## amorphous Al2O3 with 7.2 OH/nm², MoO2Cl2 adsorbed on a full inhibitor layer of benzenethiol (bound by PhSH + OH* → C6H5S* + H2O; 2.7 per nm²), in-plane cell area 1.11 nm², pressure of the gas 10 Pa
transition-state theory on HSE06-D3(BJ)//r²SCAN+rVV10 results
remark: not checked against measurements; one patch of a glass that a learned potential made; the slab has a lower form; with estimated vibrations
lg θeq for molecular adsorption at 400 °C, with no reactions considered: -3.5